First-principles data

Calculations on MoRh6Ge (P4/mmm) with DFT-PBEsol yield a density of states within about 0.4 eV of the Fermi level of 0.697 states/eV per atom.